DFT results

With DFT (r2SCAN), we obtain for perovskite potassium magnesium hydride an average volume of potassium atoms by Bader partitioning of 18.8 Å³, an average volume of magnesium atoms by Bader partitioning of 6.1 Å³ and an average volume of hydrogen atoms by Bader partitioning of 12.9 Å³.